Calculated properties

Calculations on Br₂Cl₆HfZr in No. 1 with PBE0 (remark: doubtful: it includes the strain energy of another functional's geometry) yield a ΔE_mix vs. P2 HfZrCl₈ and P2 HfZrBr₈ of 0.224 meV atom⁻¹.
With optB88-vdW, we obtain for HfZrBr3Cl5 in P1 a ΔE_mix vs. P2 HfZrCl₈ and P2 HfZrBr₈ of 3.062 meV atom⁻¹.